Calculated properties

Formula; Space group; Case; Theory; Remark; Result
gas-phase dissociation Sn(NHMe)(NEtMe) → Sn(NEtMe) + NHMe; -; -; CCSD(T)//ωB97X-D3(BJ); not checked against measurements; energy required to break the bond at T = 0 K 2.95 eV
reaction Ni(CH3CH(CH2)NC(CH3)NCH(CH3)CH3)(iPr-amd)* → Ni(iPr-amd)* + CH3CH(CH2)NC(CH3)NCH(CH3)CH3* on Ni/Si-terminated NiSi(010) (axes b < a < c); -; iPr-amd: N,N'-diisopropylacetamidinate; harmonic transition-state theory on optB88-vdW//rev-vdW-DF2; "the same calculation in rev-vdW-DF2 missed its lab check on barriers; no saddle, as the path falls straight to the products"; log10 kb (s⁻¹ per site, unit coverages) at 300 °C -2.5
atomic C adsorbed on Si-terminated tetragonal WSi2(112) precovered with 4.8 Cl per nm²; -; 1.24 nm² cell; rev-vdW-DF2; -; "d(C_ads–Si_surf), shortest 1.82 Å; d(C_ads–W_surf), shortest 2.03 Å"
cubic calcium difluoride; -; Se-on-F substitution, Δμi = 0 for all elements, relative to the elemental phases; HSE; not checked against measurements; "ΔHf (EF = E_VBM + Eg/2) 8.29 eV; lowest-formation-energy charge state at midgap 0.00 e; defect formation energy at the valence band maximum (q = +3) -2.03 eV; defect formation energy at the valence band maximum (q = +1) 4.02 eV; defect formation energy at the valence band maximum (q = 0) 8.29 eV; defect formation energy at the valence band maximum (q = -1) 13.37 eV"
Al4Sb3As; P-43m, no. 215; P-on-Sb substitution, ordered alloy, chemical potentials referenced to the elemental phases; HSE; not checked against measurements; "ΔHf (EF = E_VBM + Eg/2) -0.66 eV; lowest-formation-energy charge state at midgap 0.00 e; defect formation energy at the valence band maximum (q = 0) -0.66 eV"
F-modified hydroxylated m-HfO2(-111) (2.3 terminal + 2.3 bridging OH/nm², 4.6 OH/nm² replaced by F); -; recoil ejection of HfF from the surface, HfF with its bridging ligands kicked collectively along the outward normal, 5 Hf–O + 1 Hf–F + 1 F–Hf bonds to the surface, Hf depth 1.19 Å below the top atom, cell area 1.31 nm², 0 K; r2SCAN molecular dynamics; "not checked against measurements; may be off, as the trajectory didn't conserve energy well"; estimated residual outward kinetic energy of HfF2O after escape, for a recoil energy of 19.54 eV 0.35 eV
transition state for O diffusion into Al/Co-terminated CoAl(110); -; O overlayer of areal density 4.4 nm⁻² (3 atoms per cell), most weakly held atom between its optimal sites on the surface and no more than 2.15 Å beneath it, remainder left adsorbed; rev-vdW-DF2; the saddle leads to a state with another adatom moved; "max. host atom displacement (combined effect of all O in the cell) 0.76 Å; lattice distortion energy of the host per cell, induced by all O atoms together 1.87 eV"
Si/Ti-terminated Ti5Si3(0001) with adsorbed CH3CH(CH2)O; -; -; rev-vdW-DF2; "the program warned about an electronic state; some starts fell apart, so it may be short-lived"; "d(C_ads–Si_surf), shortest 2.02 Å; d(C_ads–Ti_surf), shortest 2.58 Å; d(O_ads–Ti_surf), shortest 2.07 Å; C–C bond distance in the adsorbate 1.52 Å; r(C–O) within the adsorbate 1.45 Å"
uncovered (111) face of CoSi2 with a terminal silicon–cobalt–silicon trilayer; -; "Cl atom (bonded to Mo, and to Si of the surface; one of 2 alike) of intact adsorbed MoOCl4, coverage 0.91 × 10¹⁴ cm⁻²"; r2SCAN ΔSCF on r2SCAN+rVV10 geometries; "not checked against measurements; partly dissociated, with a bond stretched by over 18%; at best metastable, as a reacted form is lower"; "BE(Cl 2p3/2) + Φ(adsorbate-free surface) − BE(Cl 2p3/2, Cl bonded to Mo in MoOCl4 gas) -1.78 eV; Cl 2p3/2 BE shift, initial-state part (adsorbate-free surface WF added, reference: Cl bonded to Mo in gas-phase MoOCl4) 0.44 eV; Cl 2p3/2 BE shift due to final-state effects, referenced to Cl bound to Mo in MoOCl4 vapor (WF of the adsorbate-free surface added to the BE) -2.22 eV"
the aqueous cleavage of the Si-H bond of Si(SiH3)2(OH)-H (a cluster model of silicon) by HF with H3O⁺; -; 3 further explicit waters, etchant at 1 mol/L, its parts already together, associative path; DLPNO-CCSD(T)/CBS//B3LYP-D4 plus ωB97M-V/SMD solvation; "this method missed its lab check; the change with temperature is unreliable"; log10 k (Eyring, per bond, k in s⁻¹, 80 °C, 1 M preassociated etchant) 0.5
2H-aluminium nitride; -; vacant N site paired with a Mg-on-Al substitution, charge +1, spin 1/2, about Cs symmetry, nucleus: Al with 3 N at 1.82 to 1.83 Å, 3.6 Å from the atom with the most spin; r2SCAN on HSE06 geometries; the isotropic part lacks core polarization; "a_iso(²⁷Al) -4.02 MHz; b(²⁷Al) = (A∥ − A_iso)/2 4.03 MHz"
Ru2Al3; I4/mmm, no. 139; Co diffusion via vacancies, occupying the Al lattice site, associated with a missing Al atom; optB86b-vdW on r2SCAN geometries; "the same calculation in r2SCAN missed its lab check; an upper bound"; extrinsic diffusion activation energy (fixed vacancy concentration) 0.72 eV
aqueous cleavage of the Si-O bond of Si(OSiH3)2(O⁻)-OSiH3 (a cluster model of SiO2 in an alkali) by HF; -; 3 extra explicit H2O, [etchant] = 1 M, associative pathway; r2SCAN-D4/SMD//B3LYP-D4; "this method missed its lab check; the change with temperature is unreliable"; log10(k_Eyring/s⁻¹) per bond at 80 °C with 1 mol/L etchant 5.5
hydroxylated β-Ga2O3(010) surface with 5.8 terminal and 5.8 bridging OH groups per nm²; -; "O atom (in CHO2; bonded to C, and to Ga of the surface; one of 2 alike) of the adsorbed product of the step OH* + HCOOH → O2CH* + H2O, coverage 0.73 × 10¹⁴ cm⁻²"; PBEsol ΔSCF on r2SCAN+rVV10 geometries; "its lab check passed, but had no case like this; the product may have lower forms"; "EB(O 1s) (adsorbate-free surface E_vac = 0, calibrated to one experimental line) 537.31 eV; O 1s binding energy shift relative to the substrate peak 1.54 eV"
bare Mo(110); -; "band of the symmetric Mo-C stretch of CH bonded to two C and two Mo (mixed with the skeletal bend at CH bonded to two C and two Mo; Mo-C stretch of CH bonded to two C and Mo; one mode per cell) at the reacting site before the step C5H5* + H* → CpH (earlier: CpH dissociates at a bond to H), 1.1 nm² cell"; rev-vdW-DF2; such values missed their lab check in r2SCAN+rVV10; harm. freq. 350 cm-1
boron nitride; F-43m, no. 216; vacant B site paired with a S-on-N substitution, charge -1, spin 1/2, about C3v symmetry, nucleus: B with 4 N at 1.51 to 1.60 Å, 3.52 Å from the atom with the most spin, mean of 3 alike; HSE; -; "e²qQ/h for ¹¹B -0.80 MHz; asymmetry parameter of the electric-field-gradient (EFG) tensor 0.34; site spin magnetisation (Voronoi-cell integration) 0.007 electrons; net p-electron spin within the atom's projector augmented-wave sphere 0.002 electrons"
amorphous indium gallium zinc oxide with an atomic ratio of In:Ga:Zn = 2:3:1; -; "O atom (of a hydroxyl; neighbours Ga at 2.03 Å (which has 6 O), Zn at 2.12 Å (5 O), In at 2.20 Å (6 O); H at 1.008 Å; 1.01 Å from the defect) at interstitial H (charge -1; as a hydroxyl; nearest metals Zn at 2.3 Å, Zn at 2.4 Å, In at 2.6 Å, Ga at 2.6 Å and Ga at 2.7 Å)"; LAK on r2SCAN geometries; "such values missed their lab check; a learned potential made the glass; metals trap two of the electrons, and in HSE06 such forms are almost never as stable as charge +1; includes a lasting rearrangement of the glass"; "¹⁷O quadrupole coupling constant (C_Q) -3.87 MHz; EFG tensor asymmetry 0.48"
α-cristobalite SiO2(101) slab bearing 4.9 single silanols (≡Si-OH) per square nanometer of surface; -; "band of the antisymmetric C-H stretch of CH3 bonded to N (mixed with the symmetric C-H stretch of CH3 bonded to C; 2 modes per cell) at the reacting site before the step O-Hf(NEtMe)(OH)2* + H2O → O-Hf(OH)3* + HNEtMe (earlier: Hf(NEtMe)4 binds at O-H and loses NEtMe as HNEtMe, then H2O replaces the grafted group's NEtMe with OH, releasing HNEtMe (twice)), 1.6 nm² supercell"; rev-vdW-DF2; not checked against measurements; IR band intensity per simulation cell (electric field along the surface normal) 21 km/mol
moly disilicide; I4/mmm, no. 139; 0.2 at% Si above stoichiometry; r2SCAN + dilute-defect thermodynamics; "this method missed its lab check on diffusion in compounds; a lower path may exist; may not be converged with the cell's size"; "total effective activation energy Qc for diffusion parallel to the c axis by the Si antisite/vacancy defect pair at 300 °C, sum of formation and migration terms 6.61 eV; Q_eff (Mo interstitial, ∥ c, 300 °C), formation plus migration 13.97 eV; Q_eff (Si interstitial, ∥ c, 300 °C), formation plus migration 6.58 eV"
HNMe2 adsorbed on GaAs(100)-(2×2), ending in As-S pairs; -; molecular adsorption, coverage 0.78 nm⁻²; r2SCAN+rVV10; -; "E_def(surface) 0.57 eV; adsorbate distortion energy 0.04 eV; interaction energy of the deformed adsorbate and surface -1.67 eV; nonlocal dispersion contribution to the adsorption energy -0.32 eV"
amorphous gallium-zinc oxide (1:5 Ga:Zn); -; "O atom (bonded to 4 Zn; 3.13 Å from the defect) at interstitial H (charge -1; as a hydroxyl; nearest metals Zn at 2.3 Å, Zn at 2.4 Å, Zn at 2.5 Å, Ga at 2.5 Å and Zn at 2.7 Å)"; r²SCAN; "not checked against measurements; a learned potential made the glass; metals trap two of the electrons, and in HSE06 such forms are almost never as stable as charge +1; includes a lasting rearrangement of the glass; without the cell's charged background, about 0.2 eV higher per unit of positive charge; with the core hole its sign may differ"; "O 1s binding energy shift in the initial-state approximation, relative to the O mean in the pristine film -0.12 eV; initial-state O 1s core-level binding energy shift relative to the same atom in the defect-free structure -0.67 eV"
bixbyite scandium(III) oxide; -; Ag interstitial migration, path: the lowest for long-range travel, charge +1; GGA-PBEsol; not checked against measurements; migration barrier Em 1.13 eV
cyclo-CCHCH(O)CHCH adsorption structure on Ir(100); -; -; RPBE//rev-vdW-DF2; the same calculation in rev-vdW-DF2 missed its lab check; E_f [H2O(g)/CH4(g)/H2(g) reference] 7.18 eV
a bilayer of ZrSSe (Se-Zr-S from the bottom) on HfSe2 in AbC BcA stacking; -; sites lettered from the bottom, anions in capitals, strained to a common lattice; DFT-LDA; "not checked against measurements; rough, as the gap is nearly or fully closed"; "valence band edge Ev relative to the vacuum above the top surface -5.502 eV; CBM vs. vacuum (top surface) -5.438 eV"
quartz-type germanium oxide; -; Si-on-Ge substitution paired with a Si-on-Ge substitution, charge 0, C1 symmetry, local vibrational mode: the highest of 16; r²SCAN; its lab check passed, but had no case like this; "Δω_harm (²⁸Si → ³⁰Si, both defect Si atoms) -6.1 cm-1; harmonic wavenumber shift Δν for ¹⁸O-for-¹⁶O substitution at one oxygen atom 1.62 Å from the defect's silicon -43.3 cm-1"
CHCCHCHCO adsorbate on Pt(111); -; -; rev-vdW-DF2; -; "net atoms-in-molecules (AIM) charge of the adsorbate -0.13 e; adsorption-induced work function shift Δφ for a surface area of 1.29 nm² per adsorbate -0.53 eV; largest harmonic frequency of the adsorbed species 3052 cm-1"
HCN adsorbed on Al/Cu-terminated η2-CuAl(001) (axes b < c < a); -; -; detailed balance with unit sticking on RPBE//rev-vdW-DF2; the same calculation in rev-vdW-DF2 missed its lab check on binding energies; "log10 of the desorption rate constant in s⁻¹ at 200 °C 7.5; log10 of the desorption rate constant in s⁻¹ at 300 °C 9.0; log10 of the desorption rate constant in s⁻¹ at 400 °C 10.1"
amorphous indium gallium zinc oxide with an atomic ratio of In:Ga:Zn = 1:3:6; -; "Zn atom (bonded to 4 O; 3.77 Å from the defect) at an O vacancy (charge 0; the missing O was bonded to 1 Ga and 2 Zn; nearest metals Zn at 1.3 Å, Ga at 1.6 Å, Ga at 2.8 Å, Zn at 2.9 Å and Zn at 3.4 Å)"; r²SCAN; "not checked against measurements; a learned potential made the glass; with the core hole its sign may differ"; "Zn 1s binding energy shift in the initial-state approximation, relative to the Zn mean in the pristine film 0.24 eV; initial-state Zn 1s core-level binding energy shift relative to the same atom in the defect-free structure -0.05 eV"
aqueous cleavage of the Si-Ge bond of Si(OH)2-Ge on an edge of a ten-atom cage cut from silicon and capped with H, as on a (100) face, with Si elsewhere (a cluster model of SiGe) by F⁻; -; 3 extra explicit H2O, [etchant] = 1 M, associative pathway; LC-ωPBE-D3(BJ)/SMD//B3LYP-D4; this method missed its lab check; product-complex free energy at 25 °C, referenced to the free reactants -31.3 kJ/mol
GaP (F-43m) with S on 3.12% of the P sites (7.7×10²⁰ cm⁻³); -; periodic array of neutral dopants, at the undoped r2SCAN lattice, no spin-orbit coupling; TASK on r2SCAN geometries; "the same calculation in HSE06 missed its lab check; the sampled k-points may miss some valleys"; "Fermi energy measured from the top of the valence band 2.602 eV; optical (conductivity) effective mass of electrons 0.411 mₑ; bare plasma energy 1.61 eV"
O2 interstitial in amorphous Ga-Zn oxide with a cation ratio of Ga:Zn = 1:1; -; -; HSE06 (relaxed in HSE06); "a learned potential made the glass; not checked against measurements, and a related check on crystals missed"; "site-to-site standard deviation of the 0/-2 thermodynamic transition level (sites beside voids) 0.13 eV; site-to-site standard deviation of the 0/-1 thermodynamic transition level (sites beside voids) 0.25 eV; site-to-site standard deviation of the -1/-2 thermodynamic transition level (sites beside voids) 0.29 eV"
MgO; Fm-3m; Ga on Mg's site next to a vacancy of Mg, charge +1, spin 1, about C2v symmetry, nucleus: Mg with 6 O at 2.06 to 2.14 Å, 2.14 Å from the atom with the most spin, mean of 4 alike; PBEsol on HSE06 geometries; the isotropic part lacks core polarization; "²⁵Mg isotropic hyperfine coupling constant 0.95 MHz; anisotropic ²⁵Mg hyperfine coupling constant b (A∥ = a + 2b) -0.05 MHz"